Calculated properties

Cs2PbZnCl6 (Fm-3m, cubic) | HSE06 | theoretical direct gap E_g^dir: 4.38 eV | theoretical band-gap energy (incl. SOC): 3.27 eV | theoretical direct band gap with SOC: 4.08 eV
HS2IO8 (P2_1/c, monoclinic) | r²SCAN+rVV10 | electron effective mass m_e* along the b direction: 1.2 mₑ | effective mass of electrons at an angle of 16° to [10−1]: 36 mₑ
RaSrAl4O8 (Imm2, orthorhombic) | HSE06 | theoretical electronic band gap: 6.0 eV
HfNi2Si2 (P4/nmm, tetragonal) | r²SCAN | C11: 290 GPa | C12: 114 GPa | C13: 175 GPa | C33: 226 GPa | C44: 93.2 GPa | C66: 99.7 GPa
TeBrO3F5 (P2_1/c, monoclinic) | r²SCAN+rVV10 | O 2p electron count per atom (filled states): 4.6 | VBM-referenced center of mass of the occupied O 2p partial DOS: -1.92 eV | F 2p electron count per atom (filled states): 5.5 | VBM-referenced center of mass of the occupied F 2p partial DOS: -3.32 eV
CaFeBN (P4/nmm) | r²SCAN | magnetic moment: 0.5 μB per atom
Ir3ZnB2 (Pmma, orthorhombic) | r²SCAN | D(E_F): 0.29 per eV per atom
CdIn2I2Cl2 (C2/m, monoclinic) | r²SCAN+rVV10 | V/N: 33 Å3/atom
BaPdSi2 (Pmmn, orthorhombic) | r²SCAN (remark: metallic, and in good metals electrons carry most of the heat) | ratio of bulk modulus to shear modulus: 2.44 | v_l: 4.32 km/s | sound velocity v_T (shear mode): 2.22 km/s | Debye sound velocity v_D: 2.49 km/s | Debye temperature (Θ_D): 261 K | minimum phonon thermal conductivity: 0.61 W/m-K
Zr4AlC2Bi (P-6m2) | r²SCAN | absorptive part of the interband relative permittivity at 3 eV: 12 | absorptive part of the interband relative permittivity at 5 eV: 11
La5Au4Zn (P4/mmm, tetragonal) | r²SCAN | K_0: 66 GPa
La2Ni4AlP3 (P-4m2, tetragonal) | r²SCAN | mean atoms-in-molecules (AIM) basin volume for La: 19.3 Å³ | mean atoms-in-molecules (AIM) basin volume for Ni: 14.0 Å³ | mean atoms-in-molecules (AIM) basin volume for Al: 7.9 Å³ | mean atoms-in-molecules (AIM) basin volume for P: 17.9 Å³
Y2ScRh4Ge3 (P-4m2, tetragonal) | r²SCAN (remark: metallic, and in good metals electrons carry most of the heat) | ratio of bulk modulus to shear modulus: 3.76 | v_l: 4.93 km/s | sound velocity v_T (shear mode): 2.19 km/s | Debye sound velocity v_D: 2.47 km/s | Debye temperature (Θ_D): 280 K | minimum phonon thermal conductivity: 0.75 W/m-K
Co2IrGa (F-43m, cubic) | r²SCAN | mean atoms-in-molecules (AIM) basin volume for Co: 10.6 Å³ | mean atoms-in-molecules (AIM) basin volume for Ir: 18.5 Å³ | mean atoms-in-molecules (AIM) basin volume for Ga: 10.5 Å³
Ba2LaCu2CoO7 (Pmmm, orthorhombic) | r²SCAN+U | electric field gradient (EFG) V_zz at cobalt nuclei: -12.1 ×10²¹ V/m² | electric field gradient asymmetry η at the cobalt nucleus: 0.52 | size of the Co NMR quadrupolar coupling C_Q: 123 MHz | position of the highest-frequency peak in the cobalt NQR spectrum: 25.7 MHz
ordered Zr0.5Ti0.5Ta (F-43m, cubic) | r²SCAN | μ_0M: 0.21 T | P(E_F): 17 %
C7H10I2N2OSe (P-1) | r²SCAN+rVV10 | electric field gradient (EFG) V_zz at oxygen nuclei: -14.5 ×10²¹ V/m² | electric field gradient asymmetry η at the oxygen nucleus: 0.41 | size of the O NMR quadrupolar coupling C_Q: 8.99 MHz | position of the highest-frequency peak in the oxygen NQR spectrum: 2.62 MHz | electric field gradient (EFG) V_zz at selenium nuclei: 44.7 ×10²¹ V/m² | electric field gradient asymmetry η at the selenium nucleus: 0.85
Sr2Mg(BO3)2 (C2/m, monoclinic) | r²SCAN | m_h* along b: 1.0 mₑ | hole eff. mass (a direction): 1.8 mₑ | effective hole mass along the ab-plane normal: 25 mₑ
EuMgPd (Pnma, orthorhombic), 151Eu Mössbauer spectrum | r²SCAN | δ(Eu) relative to EuF3: -5.7 mm/s | Eu quadrupole coupling constant: 8.52 mm/s | electric field gradient (EFG) V_zz at europium nuclei: 6.78 ×10²¹ V/m² | electric field gradient asymmetry η at the europium nucleus: 0.22
CsLa2CuSe3S (Cmcm, orthorhombic) | r²SCAN+rVV10 | electric field gradient (EFG) V_zz at cesium nuclei: -4.10 ×10²¹ V/m² | electric field gradient asymmetry η at the cesium nucleus: 0.76 | size of the Cs NMR quadrupolar coupling C_Q: 0.340 MHz | position of the highest-frequency peak in the cesium NQR spectrum: 0.068 MHz | electric field gradient (EFG) V_zz at lanthanum nuclei: -1.73 ×10²¹ V/m² | electric field gradient asymmetry η at the lanthanum nucleus: 0.86
ordered Ba0.5Ca0.5Te (C2/m, monoclinic) | r²SCAN+rVV10 | average net Bader charge per Ba atom: 1.39 e | average net Bader charge per Ca atom: 1.50 e | average net Bader charge per Te atom: -1.44 e
BaMnMoO6 (P312, trigonal) | HSE06 | theoretical direct gap E_g^dir: 3.43 eV
ordered RbI0.25Br0.5Cl0.25 (Imma, orthorhombic) | r²SCAN+rVV10 | Rb 4p electron count per atom (filled states): 6.0 | VBM-referenced center of mass of the occupied Rb 4p partial DOS: -9.13 eV | I 5p electron count per atom (filled states): 5.7 | VBM-referenced center of mass of the occupied I 5p partial DOS: -0.35 eV | Br 4p electron count per atom (filled states): 5.8 | VBM-referenced center of mass of the occupied Br 4p partial DOS: -0.78 eV
YPt2Zn (Pnma, orthorhombic) | r²SCAN | position of the reflectivity dip: 720 nm | reflectance at the dip: 50 %